Simulation summary

When Pt₃Sc₂Mg₂ (R3̄m, no. 166) ((0001)-plane biaxial strain: -3%) is calculated with SCAN+rVV10, the mean atomic volume is 17.5 Å³/atom. We ran DFT (PBEsol) on GaCoB₂O₆ (R3̄, no. 148) (spin polarisation off) and found that its mean atomic volume is 8.2 Å³/atom.